First-principles data

* Mo₄S₅Se₂Te (Pm, no. 6), ultrathin sheet, 2-layer stack: HSE06+D3 cleavage energy 0.4 J/m^2